Computed values

## orthorhombic CaYNi2Al4 (Amm2, No. 38)
DFT (r2SCAN) results
mean atoms-in-molecules (AIM) basin volume for Ca: 13.7 Å^3
mean atoms-in-molecules (AIM) basin volume for Y: 16.6 Å^3
mean atoms-in-molecules (AIM) basin volume for Ni: 27.7 Å^3
mean atoms-in-molecules (AIM) basin volume for Al: 14.7 Å^3